- Cs2CaI3Cl (Immm): WC (remark: doubtful) hole mass (harmonic mean over directions) 1.415 m_e
- Y2ScInN4 (Pmm2, No. 25): r²SCAN+D3(BJ) hole mass (harmonic mean over directions) 0.396 m_e
- Cu2MoSe4 (P-42m): optPBE-vdW hole mass (harmonic mean over directions) 1.136 m_e
- NaLiBe2As2 (P-3m1, No. 164): TASK hole mass (harmonic mean over directions) 0.357 m_e
- RbNbCl6 (R-3, No. 148): GGA-PBEsol (remark: doubtful) hole mass (harmonic mean over directions) 2.242 m_e
- Bi4Te4SeS (P2/m, No. 10): LDA (remark: doubtful: the gap is so narrow that the bands may be inverted) hole mass (harmonic mean over directions) 0.136 m_e
- bismuth tellurochloride (P63mc, No. 186), 2D sheet, 2L: GGA-PBEsol hole mass (harmonic mean over directions) 1.423 m_e
- In4S3Se3 (Pm, No. 6), 2D sheet, 1L nanosheet: r²SCAN+D3(BJ) hole mass (harmonic mean over directions) 0.436 m_e
- Li3Hg2In3SeS7 (P1, No. 1): GGA-PBEsol hole mass (harmonic mean over directions) 0.460 m_e, shear modulus (Hill average) 15.45 GPa, Young's modulus (Hill average) 41.36 GPa, highest zone-centre vibration of the computed cell 378.7 cm⁻¹, energy of mixing from Li3Hg2In3Se8 and Li3Hg2In3S8 in the P-4 structure 4.164 meV/atom, Poisson's ratio (Hill average) 0.339
- Cd3Hg2Te5 (Imm2, No. 44): r²SCAN hole mass (harmonic mean over directions) 0.119 m_e
- Ga3Al2InSb3As3 (P1, No. 1): TASK hole mass (harmonic mean over directions) 0.159 m_e, median energy of the optical transitions 4.586 eV
- Ag4TeSeS6 (P1): r²SCAN (remark: doubtful) hole mass (harmonic mean over directions) 1.368 m_e